compound & space group & functional & Bader partial charge averaged over Rb sites [e] & Bader partial charge averaged over Mg sites [e] & Bader partial charge averaged over Cd sites [e] & Bader partial charge averaged over Br sites [e] \\
\hline
Rb3MgCd2Br9 & P-3m1 & r2SCAN+rVV10 & 0.88 & 1.72 & 1.11 & -0.73 \\